NaGaSn2F8 [P-1, #2] / r2SCAN meta-GGA / energy above hull: 48 meV/atom / cohesive energy: 4.10 eV/atom / density: 4.37 g/cm³ / formation energy with spin-orbit coupling: -2.640 eV/atom
As2Se3 [P-3m1, #164] / r2SCAN+rVV10 / bulk modulus: 40 GPa [measured: As2Se3 (amorphous): bulk modulus 14 GPa (adiabatic)]